DFT results

With PBEsol, we obtain for Pt at the Rh position (Pt_Rh) in SrRhNiGa₂ in I4̄m2, #119 (1 in 5) a substitution energy of -0.4 eV.
With MS-PBEl, we obtain for Ni at the Co position (Ni_Co) in LaCo in R3̄m, #166 (1 in 14) (remark: doubtful: it includes the strain energy of another functional's geometry) a substitution energy of -0.5 eV.
With r2SCAN, we obtain for In at the Cr position (In_Cr) (site 2 of 2) in TiCrN₂ in P3̄m1, #164 (1 in 12) (remark: not the ground state) a substitution energy of 2.4 eV.
With HSE06, we obtain for Cd at the Zn position (Cd_Zn) in Y₅AgZn₂ in Fmmm, #69 (1 in 8) a substitution energy of 0.2 eV.
Calculations on As substituting for Ge in Zr4NiGe in I422 (1 in 4) with r2SCAN yield a substitution energy of -1.0 eV.
With LDA, we obtain for Ir substituting for Co in Mn3Co in Pm-3m (1 in 8) (remark: doubtful) a substitution energy of 0.0 eV.
Calculations on As at the Ge position (As_Ge) (site 4 of 9) in SnGe₉Si₂ in Cm, #8 (1 in 27) with r2SCAN (remark: doubtful) yield a substitution energy of 0.6 eV.
With LDA, we obtain for Sn at the Ga position (Sn_Ga) (site 2 of 2) in Sc₃In₃Ga₂N₈ in P2/m, #10 (1 in 4) (remark: doubtful: it includes the strain energy of another functional's geometry) a substitution energy of 1.3 eV.
Calculations on Al at the Si position (Al_Si) in Ti₃SiN₂ in P6₃/mmc, #194 (1 in 8) with LDA (remark: doubtful: it includes the strain energy of another functional's geometry) yield a substitution energy of 0.1 eV.
With PET-MAD-S 1.6 (machine-learned potential), we obtain for Cs at the Ba position (Cs_Ba) (next to 8 As and 6 Pd) in Ba₂Pd₃As₃ in Immm, #71 (1 in 8) a substitution energy of 2.8 eV.
With HSE06, we obtain for P at the Te position (P_Te) (site 1 of 3) in Hg₆SSe₂Te₃ in P1, #1 (1 in 9) a substitution energy of 1.4 eV.
Calculations on Pb at the Cu position (Pb_Cu) in wurtzite-stannite copper zinc germanium sulfide (1 in 8) with PBEsol yield a substitution energy of 1.8 eV.
With PBEsol, we obtain for Si substituting for Ge (9-fold site) in Sc3Ni4Ge4 in Immm (1 in 12) a substitution energy of -0.1 eV.
With optB86b-vdW, we obtain for Ta at the Hf position (Ta_Hf) (6-fold site) in Hf₁₀VSnSb₄ in C2, #5 (1 in 20) (remark: doubtful: it includes the strain energy of another functional's geometry) a substitution energy of 0.5 eV.
Calculations on Pb substituting for Ga in Sc4Co3Ga in P4/mmm (1 in 4) with r2SCAN (remark: doubtful) yield a substitution energy of 0.7 eV.
With PBEsol, we obtain for In substituting for Si in KLaSiSe4 in P21 (1 in 4) a substitution energy of 1.4 eV.